| compound | system | method | remark | result |
|---|---|---|---|---|
| monoclinic ZrO$_{2}$, space group P21/c, doped with strontium (3.12% of cation sites) and containing 1.56% compensating oxygen vacancies | epitaxially strained to the (001) plane of the polar phase at +3% biaxial strain, in its own lowest-energy orientation, single Zr$_{31}$SrO$_{63}$ SQS | r2SCAN+rVV10 | - | mass density 5.672 g cm⁻³; effective frequency of the polar lattice vibrations 334 cm^-1 |
| H-transfer step from adsorbed CH$_{3}$C(CH$_{2}$)OH to the Cu(111) surface, CH$_{3}$C(CH$_{2}$)OH* → CH$_{2}$C(CH$_{2}$)OH* + H* | - | RPBE//rev-vdW-DF2 | the reactant is unbound in this method, so this means little | forward activation barrier from the adsorbed reactant 1.44 eV |
| bare α-Al$_{2}$O$_{3}$(0001) slab | gain peak (mostly the antisymmetric deformation of CH3 bonded to Si; the lower in wavenumber of 2 such) in the infrared difference spectrum (after less before, reacting groups only, field normal to the surface, 20 cm-1 line width) of the step SiMe3(NMe2) → SiMe3* + NMe2*, cell area 1.4 nm² | r2SCAN+rVV10 | not checked against measurements; the product may have lower forms | gain in integrated IR intensity per cell, taken as that of one line of matching height 2.4 km/mol |
| solid Al(tmeda)H3 | P21/c chain phase, primitive cell of 4 formula units | PBE0-D4//rev-vdW-DF2 | the same calculation in rev-vdW-DF2 missed its lab check on differences between like compounds; melting and decomposition are ignored; this method overstates metal-organics' vapor pressures, on average over tenfold | log₁₀[p$_{vap}$(25 °C)/Pa] -1.3; log₁₀[p$_{vap}$(75 °C)/Pa] 1.3; log₁₀[p$_{vap}$(125 °C)/Pa] 3.2; log₁₀[p$_{vap}$(175 °C)/Pa] 4.7; sublimation temperature T$_{sub}$ at a vapour pressure of 1 mmHg 369 K |
| second transition state in the aqueous cleavage of the Ti-N bond of Ti(OH)3-NH2 (a cluster model of the oxidised surface of a nitride of Ti) by F⁻ | 3 further explicit waters, etchant at 1 mol/L, a path on which the metal first binds the new group; at this point: Ti-N breaks | ωB97M-V/SMD//B3LYP-D4 | - | bond order (Wiberg) of the Ti–N linkage to the departing fragment 0.06; IAO partial charge of the central Ti 1.45 e; IAO partial charge of the leaving nitrogen atom -0.86 e |
| Pca2_1 ZrO$_{2}$ with 12.5 cat.% Y filling consecutive cation layers one by one along the a axis and compensating V_O on 3.12% of O sites | Zr$_{28}$Y$_{4}$O$_{62}$ cell at zero stress, most favorable ferroelectric switching path found without constraints in 32 formula units | HSE06 on r2SCAN+rVV10 geometries | the polar phase is strongly distorted | theoretical E$_{g}$ (at the transition state) 5.44 eV |
| gas-phase ligand exchange between TaBr$_{5}$ and AlI$_{3}$ to form TaBr$_{4}$I and AlBrI$_{2}$ | - | ωB97M-V//ωB97X-D3(BJ) | not checked against measurements | 298 K reaction enthalpy 2.4 kJ mol⁻¹; Gibbs free energy of reaction at 100 °C and 1 bar -4.2 kJ mol⁻¹; Gibbs free energy of reaction at 200 °C and 1 bar -6.0 kJ mol⁻¹; Gibbs free energy of reaction at 300 °C and 1 bar -7.7 kJ mol⁻¹; Gibbs free energy of reaction at 400 °C and 1 bar -9.4 kJ mol⁻¹ |
| Si at the Σ3 (111)[1-10] symmetric tilt grain boundary in fcc Ir | one solute atom per 0.77 nm² | RPBE | only its sign in r2SCAN was checked against measurements | Rice-Wang change in cleavage work per impurity atom (negative when embrittling), impurity left in place on cleavage -0.55 eV |